At the B2GP-PLYP-D3(BJ)//ωB97X-D3(BJ) level, gaseous Ge(SiMe3)Cl3 (name: trichloro(trimethylsilyl)germane) (remark: not checked against measurements) shows an adiabatic ionisation potential (AIP) of 9.11 eV, an AEA of 1.13 eV and an anion vertical detachment energy of 2.99 eV.